Simulation summary

Crystal  Case  Functional  Cr off-site displacement Δr [Å]
wurtzite GaN  Cr replacing Ga, charge state +1, 2 unpaired electrons  r2SCAN  0.02
beta-Si3N4  Cr replacing Si, neutral charge state, spin magnetic moment 2 μ_B  r2SCAN  0.07